First-principles data

bixbyite Al2O3 by HSE06@PBE → theoretical band gap 7.02 eV; vs observed: Al2O3 (phase not stated): band gap 8.8 eV